Calculated properties

With DFT (r2SCAN), we obtain for the (0001) surface of W2N (space group P63/mmc) a work function of 5.7 eV.
Calculations on the (112) surface of Zr2Rh2GeTe (space group P-4m2) with DFT (PBEsol) yield a work function of 3.9 eV.
With DFT (r2SCAN), we obtain for the (110) surface of Pd6Zn5 (space group I4/mmm) a work function of 4.5 eV.
Calculations on the (010) surface of PtTiO4 (space group Cmmm) with r2SCAN+U yield a work function of 6.3 eV.
With DFT (r2SCAN), we obtain for the (111) surface of Y3ZrO (space group Pm-3m) a work function of 3.6 eV.
With DFT (r2SCAN), we obtain for the (110) surface of Y4AsSe3 (space group P4/mmm) a work function of 2.7 eV.
Calculations on the (001) surface of ZnSc12N13 (space group I4/m) with DFT (r2SCAN) yield a work function of 4.2 eV.
With DFT (r2SCAN), we obtain for the (30-31) surface of Co3Ir (space group P63/mmc) a work function of 4.8 eV.
Calculations on the (116) surface of BaAu2Ga2 (space group I4/mmm) with r2SCAN+rVV10 yield a work function of 3.3 eV.
Calculations on the (01-12) surface of GeTe2 (space group P-3m1) with DFT (PBEsol) yield a work function of 4.6 eV.
Calculations on the (20-1) surface of Pt6Si5 (space group P21/m) with DFT (r2SCAN) yield a work function of 4.9 eV.
With DFT (r2SCAN), we obtain for the (111) surface of YSiF (space group P4/nmm) a work function of 2.6 eV.
Calculations on the (11-23) surface of hR24-WB3 (space group R-3m) with DFT (r2SCAN) yield a work function of 4.9 eV.
Calculations on the (011) surface of NbGe2 (space group Fddd) with DFT (r2SCAN) yield a work function of 4.4 eV.
With DFT (r2SCAN), we obtain for the (001) surface of Co3TiO8 (space group Immm) a work function of 7.3 eV.
With r2SCAN+rVV10, we obtain for the (01-11) surface of Nd2BiO2 (space group P-3m1) a work function of 3.8 eV.